Simulation summary

* sphalerite (ZnS), iron-for-zinc substitution, under the most favourable growth conditions for the dopant, Δμ_Fe = 0 eV and Δμ_Zn = -0.85 eV relative to the elemental phases: r2SCAN with HSE06 band edges (remark: not checked against measurements) defect formation energy of the +1 charge state for EF at the valence band edge -0.82 eV, defect formation energy of the 0 charge state for EF at the valence band edge 0.25 eV, defect formation energy of the -1 charge state for EF at the valence band edge 3.13 eV, ΔHf (EF = E_VBM + Eg/2) 0.25 eV
* reaction Rh(EtCp)(chd)* → Rh(cyclo[C(CHCH3)CHCHCHCH])(chd)* + H* on Rh(211) precovered with 1.1 (EtCp) per nm², 1.78 nm² cell, chd: 1,3-cyclohexadiene: r2SCAN+rVV10//rev-vdW-DF2 (remark: the same calculation in rev-vdW-DF2 missed its lab check on clean surfaces' barriers; an adsorbate's ring lies on the surface, and has nearly left its metal; DFT didn't follow the whole path; the slab's lower magnetic state isn't used) activation energy from the adsorbed reactant 0.66 eV